Simulation summary

Task: estimate the HSE06 ΔSCF on r2SCAN geometries result for chlorine substituting for oxygen adjacent to the oxygen self-interstitial in monoclinic ZrO2 (P21/c, No. 14) (charge +1, on the O site with 3 Zr at 2.05 to 2.16 Å, atom: Zr with 6 O at 2.03 to 2.32 Å and 1 Cl at 2.45 Å, 2.5 Å from the defect) (remark: such values missed their lab check, which had only other elements).
Answer: binding-energy shift of the Zr 3d photoemission peak from its position in the defect-free material 0.25 eV